First-principles data

DFT (r2SCAN) run on reduced-density amorphous InGaZnO₄ (ρ = 5.53 g cm⁻³), O atom (of a hydroxyl; neighbours Zn at 1.97 Å (which has 4 O), In at 2.19 Å (5 O), In at 2.43 Å (4 O); H at 0.981 Å; 0.98 Å from the defect) at interstitial H (charge -1; as a hydroxyl; nearest metals Zn at 2.4 Å, In at 2.5 Å, In at 2.5 Å, In at 2.6 Å and Ga at 2.9 Å) (remark: such values missed their lab check; a learned potential made the glass; it may ionize in a larger cell; metals trap two of the electrons, and in HSE06 such forms are almost never as stable as charge +1; the sign means little, as η is near 1) finished: ¹⁷O QCC (C_Q) = -4.82 MHz, electric field gradient asymmetry parameter = 0.89